{"compound": "fluorinated α-Al2O3(0001), with 15.3 bridging F per nm², after adsorbing 4.4 HF per nm²", "system": "1.37 nm² cell", "method": "r2SCAN+rVV10", "remark": "a rebuilt layer, which a real surface needn't reach; from a provisional projection", "mean ICOHP of the intact back bonds to F before the modification (lifted surface Al bonded to 2 F of the added atoms) [eV]": -4.83, "mean ICOHP of the intact back bonds to F after the modification (lifted surface Al bonded to 2 F of the added atoms) [eV]": -4.88}